Computed values

V_N near the interfaces of SiO2 on polar-terminated Al0.25Ga0.75N, 0.7 Å into the Al0.25Ga0.75N from interface 2, the N face, (000-1), of Al0.25Ga0.75N against SiO2, at a site bonded to 1 Al + 2 Ga + 1 Si by HISS (remark: one site in one model; the defect moves or rebonds away from this site; includes a wider rearrangement of the stack; the same calculation in HSE06 missed its lab check) -> transition level above valence band of Al0.25Ga0.75N (+3/+1) 1.69 eV
Ga-site vacancy close to the interface of Si3N4 on the polar Al0.25Ga0.75N faces, distance into Al0.25Ga0.75N from interface 1 of 5.8 Å, interface 1 being the metal-polar (0001) face of Al0.25Ga0.75N against Si3N4, neighbours 4 N by HSE06 (remark: one site in one model; a metastable level; the defect moves or rebonds away from this site; this method missed its lab check) -> transition level above valence band of Al0.25Ga0.75N (+3/0) 1.21 eV